Task: estimate the r2SCAN-D4//ωB97X-D3(BJ) result for the gas-phase silylation reaction NbF5 + SiH2Cl2 → Nb(SiHCl2)F4 + HF (remark: not checked against measurements; the saddle lies below the separated products).
Answer: enthalpic barrier at 298 K from infinitely separated reactants along the singlet reaction path 150.0 kJ/mol

Task: estimate the r2SCAN result for a Ga atom (with a share of the trapped electrons; neighbours O at 1.91, 1.99 and 2.05 Å; nearest metal In at 3.09 Å; 1.56 Å from the defect) at an O vacancy holding one H (charge -1; as H on metal; the missing O was bonded to 3 In and 1 Ga; nearest metals Ga at 1.6 Å, In at 2.2 Å, In at 2.4 Å, In at 2.5 Å and Ga at 3.4 Å) in amorphous indium gallium zinc oxide with an atomic ratio of In:Ga:Zn = 2:1:2 (remark: a learned potential made the glass; the structure isn't a minimum in HSE06; it may ionize in a larger cell; metals trap two of the electrons, and in HSE06 such forms are almost never as stable as charge +1).
Answer: gain ΔN_s in sphere-integrated s-state occupation, referenced to the same atom in the defect-free system 0.17

Task: estimate the scalar-relativistic r2SCAN result for the N + Ta system (two neutral atoms in free space) (lowest electronic state found, relative to the separate atoms) (remark: not checked against measurements).
Answer: interaction energy ΔE_int at 0.2 Å 8083.3 eV, interaction energy ΔE_int at 0.25 Å 4925.0 eV, interaction energy ΔE_int at 0.3 Å 3202.8 eV, interaction energy ΔE_int at 0.35 Å 2150.3 eV, interaction energy ΔE_int at 0.4 Å 1480.8 eV and interaction energy ΔE_int at 0.45 Å 1048.5 eV

Q: What does r2SCAN+rVV10 give for polar orthorhombic ZrO2 (space group 29) with cation-site Sb at 12.5% and compensating O vacancies on 3.12% of the O sublattice (stress-free, one quasi-random Zr28Sb4O62 cell, uniform polarization reversal with oxygen crossing the cation planes, through Pbcm)?
A: The volume per cation at the transition state is 33.76 Å3 and the theoretical band-gap energy (at the transition state) is 2.28 eV.

Task: estimate the r2SCAN+rVV10 result for the reaction MoO2Cl2 → MoO2Cl* + Cl* on bare NiAl(110) surface (0.92 nm² cell).
Answer: d_TS(Mo–Cl) of the bond cleaved in the reaction 3.12 angstrom, lower bound on the imaginary frequency of the transition state 47 cm-1 and ΔE_ZPE of the transition state with respect to the isolated reactants 0.01 eV

Q: What does transition-state theory on RPBE//r2SCAN+rVV10 give for the reaction H* + H* → H2(g) (recombinative desorption) at the two atoms of one dimer (Si-H and Si-H) on H-covered Si(001)-2×1, with one Sb atom in the nearest like top site that isn't bonded to the site (no H on Sb, 2.36 nm² cell) (remark: r2SCAN+rVV10 missed its lab check on barriers)?
A: The log10 of the rate constant in s⁻¹ at 400 °C is -5.0, the log10 of the rate constant in s⁻¹ at 600 °C is -0.8, the log10 of the rate constant in s⁻¹ at 800 °C is 1.9 and the log10 of the rate constant in s⁻¹ at 1000 °C is 3.7.

Q: What does RPBE//rev-vdW-DF2 give for CH3C(CH2)CH3 adsorbed on Ir(111) (remark: the same calculation in rev-vdW-DF2 missed its lab check)?
A: The energy of adsorption (negative = exothermic) is -0.03 eV and the reaction energy of formation from gaseous CH4 and gaseous H2 is 3.65 eV.

Q: What does PBE0-D3(BJ)//ωB97X-D3(BJ) give for the EI fragmentation TaCl2(NH2) + e⁻ → [NH2]⁺ + TaCl2 + 2e⁻ (gas phase) (remark: not checked against measurements; a ground state's spin is unsure)?
A: The reaction threshold energy from thermochemistry at 0 K is 15.42 eV.

Task: estimate the optB88-vdW//r2SCAN+rVV10 result for the reaction [C4H9S]* + HfCl4 → Cl* + [C4H9S]HfCl3 at a full inhibitor layer of butanethiol (bound by BuSH + OH* → C4H9S* + H2O; 5.7 per nm²), less one molecule per cell, on wurtzite-type CoO(0001) surface with a bridging OH coverage of 5.7 nm⁻² (model of the native oxide of Co) (1.40 nm² cell) (remark: not checked against measurements; from a constrained structure, not a true saddle; the constraint may raise the top; the products lie above the transition state; this method nearly closes the oxide's gap).
Answer: TS energy relative to separated reactants 0.48 eV

Task: estimate the LDA result for wurtzite Al0.67Sc0.33N with Ca on 2.08% of the cation sites and O on 2.08% of the anion sites (stress-free, one quasi-random Al31Sc16CaN47O cell, uniform polarization reversal through the layered hexagonal structure) (remark: not checked against measurements).
Answer: energy barrier to polarisation reversal, ΔE_b 51.0 meV per formula unit, relative energy of the reversed state (initial state = 0, dopants not redistributed) 6.7 meV per formula unit and P_sp (half the switching charge along c) 104.7 μC/cm2

Q: What does r2SCAN+rVV10//rev-vdW-DF2 give for the reaction C2H4* → 2 CH2* on Si/Ti-terminated C54-TiSi2(131) (axes a < b < c) (remark: not checked against measurements)?
A: The reaction energy relative to isolated adsorbed species, without coadsorbate interactions is -0.32 eV.

Q: What does rev-vdW-DF2 give for Cu(hfac)2 adsorbed on Al-terminated θ-CuAl2(001) precovered with 1.1 hfac per nm² (1.83 nm² cell, hfac: hexafluoroacetylacetonate) (remark: this method missed its lab check on clean surfaces; the surface itself rearranges; the layer rearranges into a higher form than its reference, and a lower one may exist; it may split as it lands)?
A: The change in adsorption energy relative to the clean surface (positive = weaker binding) is 0.50 eV.

Q: What does r2SCAN give for B on Ga's site next to F on N's site in wurtzite GaN [P63mc] (charge 0) (remark: such values missed their lab check, which had only other elements)?
A: The initial-state contribution to the Ga 2p XPS binding-energy shift from the pristine crystal, averaged over 3 atoms 2.9 Å from the defect centre is 0.28 eV, the initial-state contribution to the Ga 2p XPS binding-energy shift from the pristine crystal, averaged over 5 atoms 3.1 Å from the defect centre is 0.17 eV and the initial-state contribution to the Ga 2p XPS binding-energy shift from the pristine crystal, averaged over 3 atoms 3.5 Å from the defect centre is -0.04 eV.

Task: estimate the PBEsol result for a single W adatom on a pseudomorphic W monolayer on Ta(110) (remark: the same calculation in r2SCAN+rVV10 missed its lab check on metal adatoms; the added element's arrangement is assumed).
Answer: E_ads (vs. isolated atom, negative = bound) -7.700 eV

Task: estimate the RPBE//rev-vdW-DF2 result for BBr2 adsorbed on Mo(321) (remark: the same calculation in rev-vdW-DF2 missed its lab check; some starts fell apart, so it may be short-lived).
Answer: formation energy E_f with respect to gaseous HBr, BH3 and H2 -2.47 eV

Task: estimate the PBEsol ΔSCF on r2SCAN geometries result for Nb on C's site in C [Fd-3m] (charge +1, atom: C with 3 C at 1.53 Å and 1 Nb at 2.11 Å, 2.1 Å from the defect) (remark: such values missed their lab check).
Answer: C 1s XPS chemical shift relative to the defect-free host -0.78 eV

Q: What does ωB97X-D3(BJ) give for gaseous InMe2(SiMe3)⁺ (doublet, cation of: dimethyl(trimethylsilyl)indium)?
A: The Hirshfeld charge on In is 0.67 e, the Hirshfeld charge per methyl ligand is -0.04 e, the Hirshfeld charge on the trimethylsilyl ligand is 0.42 e, the Hirshfeld spin density on In is 0.27, the Hirshfeld ρ_s per Me ligand is 0.08 and the Hirshfeld spin population on the trimethylsilyl ligand is 0.57.

Task: estimate the HSE06 result for the vacancy–carbon complex (V_O–C_O) in monoclinic ZrO2 [P21/c, #14] (charge +1, spin 1/2, on the O site with 4 Zr at a mean 2.21 Å and the O site with 3 Zr at a mean 2.09 Å, about C1 symmetry, nucleus: Zr with 6 O at 2.07 to 2.24 Å and 1 C at 2.38 Å, 2.38 Å from the atom with the most spin) (remark: this charge is never the stable one; the isotropic part is numerically unsure by about 3 MHz; the isotropic part lacks core polarization).
Answer: a_iso(⁹¹Zr) -54.2 MHz

Q: What does CCSD(T)//ωB97X-D3(BJ) give for the gas-phase dissociative electron attachment e⁻ + BEt → B⁻ + C2H5 (remark: not checked against measurements)?
A: The reaction threshold energy from thermochemistry at 0 K is 3.44 eV.

Q: What does HSE06 give for aluminum-site antimony (Sb_Al) in monoclinic Al7BN8 [Cm, #8] (an ordered alloy, on the 4b site with 4 N neighbours at a mean 1.90 Å) (remark: a charge may not be stable)?
A: The emission bandwidth at 300 K for hole capture by a center of charge +1 is 0.77 eV.

Task: estimate the r2SCAN+rVV10 result for the etch step (*O)2SiF2 + HCl(g) + H2O(g) → (*O)SiClF2 + *OH + H2O(g) (HCl breaking the Si-O back bond, with H2O as the proton's relay) on α-quartz SiO2(0001) with 9.7 geminal silanols per nm² (1.44 nm² cell).
Answer: change in outward dipole moment per cell after the reaction step and removal of any gaseous product, relative to the surface before the step 0.04 e Å

Task: estimate the PBEsol + Landauer transport result for NiSi (MnP-type) (011) twin GB with F interstitials (3.01 solute atoms per nm²) (remark: the same calculation in r2SCAN missed its lab check on pure metals' clean boundaries; may not be converged).
Answer: segregation-induced change in GB specific resistance 1.02 fΩ m², RA product 2.80 fΩ m², 1 − T̄ (T̄ = mean electron transmission probability) 61.5 % and Landauer conductance divided by cross-sectional area 0.2194 ×10¹⁵ S/m²

Task: estimate the r2SCAN on HSE06 geometries result for P on Si's site next to a vacancy of N in β-Si3N4 [P63/m] (charge -3, spin 1/2, on the N site with 3 Si at a mean 1.74 Å, about Cs symmetry, nucleus: Si with 3 N at 1.75 to 1.77 Å and 1 P at 2.16 Å, 2.16 Å from the atom with the most spin, mean of 2 alike) (remark: its atoms moved far from the named sites; the isotropic part lacks core polarization).
Answer: isotropic HFCC of ²⁹Si 1.95 MHz and silicon-29 dipolar hyperfine coupling constant (A∥ − A_iso)/2 -4.37 MHz

Task: estimate the r2SCAN result for the N dopant at the O site of amorphous In-Zn-O with cation ratio In:Zn = 1:3 (at an O site originally bonded to Zn at 1.92 Å, Zn at 2.15 Å, In at 2.17 Å, In at 2.43 Å) (remark: a learned potential made the glass; not checked against measurements, and a related check on crystals missed; one site in one model; includes a lasting rearrangement of the glass).
Answer: transition level (+/-) above E_v 0.37 eV

Q: What does r2SCAN give for polar orthorhombic ZrO2 (space group 29) with cation-site Mn at 3.12% and compensating O vacancies on 1.56% of the O sublattice (stress-free, one quasi-random Zr31MnO63 cell, single domain, axis 1 the long one and 3 along the polarization as counted from fluorite) (remark: not checked against measurements)?
A: The elastic stiffness constant C44 is 79 GPa, the elastic stiffness constant C55 is 75 GPa and the elastic stiffness constant C66 is 110 GPa.

Q: What does optB88-vdW//rev-vdW-DF2 give for an adlayer of atomic Si on Si-terminated IrSi(011) (axes b < a < c) (1.57 nm² cell) (remark: not checked against measurements; at best metastable in rev-vdW-DF2)?
A: The adsorbate formation energy averaged over the layer, 15.3 nm⁻², with chemical potentials set by SiH4(g) and H2(g) is -0.22 eV and the adsorbate formation energy averaged over the layer, 17.8 nm⁻², with chemical potentials set by SiH4(g) and H2(g) is -0.03 eV.

Task: estimate the LAK on r2SCAN geometries result for a Ga atom (bonded to 4 O; 3.77 Å from the defect) at an O vacancy holding one H (charge -1; as H on metal; the missing O was bonded to 1 In, 1 Ga and 1 Zn; nearest metals Ga at 1.8 Å, Zn at 2.1 Å, In at 2.3 Å, Zn at 2.9 Å and Zn at 3.2 Å) in amorphous InGaZnO4 of low density (5.24 g/cm³) (remark: such values missed their lab check; a learned potential made the glass; it may ionize in a larger cell; metals trap two of the electrons, and in HSE06 such forms are almost never as stable as charge +1).
Answer: quadrupole interaction constant C_Q of the ⁷¹Ga nucleus 15.2 MHz

Task: estimate the DD-RSH-CAM result for tantalum-site tin (Sn_Ta) in ferroelectric LiTaO3 [R3c, #161].
Answer: minimum Sn–O interatomic distance in charge state +3 1.91 angstrom, Sn off-site displacement, q = +3 0.31 angstrom, minimum Sn–O interatomic distance in charge state 0 1.99 angstrom, Sn off-site displacement, q = 0 0.17 angstrom, minimum Sn–O interatomic distance in charge state -1 2.00 angstrom and Sn off-site displacement, q = -1 0.05 angstrom

Q: What does r2SCAN+rVV10 + harmonic transition-state theory on rescaled r2SCAN geometries and vibrations give for chlorine diffusing interstitially in cubic Cu [Fm-3m, #225] (remark: not checked against measurements; the small cell strains the interstitial, raising its energy; the small cell strains the saddle, raising its energy; most of the impurity would be trapped at vacancies, so a measured diffusivity would be lower)?
A: The base-10 logarithm of the diffusivity D (m²/s) at 100 °C is -11.2, the base-10 logarithm of the diffusivity D (m²/s) at 400 °C is -9.1, the base-10 logarithm of the diffusivity D (m²/s) at 800 °C is -8.1, the apparent activation energy of the diffusion coefficient at 400 °C is 0.34 eV and the log₁₀[D₀/(m² s⁻¹)] at 400 °C is -6.5.

Q: What does r2SCAN+rVV10 give for charge-compensated La-doped tetragonal Hf0.5Zr0.5O2 (P42/nmc) with La on 6.25% of cation sites and vacancies on 1.56% of O sites (clamped to the polar phase's (111) plane at +3% biaxial strain, in its own lowest orientation, one quasi-random Hf15Zr15La2O63 cell) (remark: not checked against measurements; the tetragonal cell is distorted, and is tetragonal only on average)?
A: The mean optical dielectric constant is 4.84.

Q: What does rev-vdW-DF2 give for atomic F adsorbed on bare TaC(100) (coverage 0.78 per nm²) (remark: the same calculation in r2SCAN+rVV10 missed its lab check)?
A: The adsorption energy, defined as E(adsorbate/surface) − E(surface) − E(free adsorbate) is -5.49 eV and the adsorption energy per half F2 molecule consumed, free F2 as reference is -4.30 eV.

Q: What does HSE06 give for an O vacancy near the interface of amorphous Al2O3 on amorphous In3GaZn2O8 (5.4 Å into the amorphous In3GaZn2O8 from interface 1, at a site bonded to 3 In + 1 Zn) (remark: one site in one model; a charge may be bound only by the small cell; this method missed its lab check)?
A: The a_iso (115In, atom with the most spin, q = +1) is 1141.6 MHz.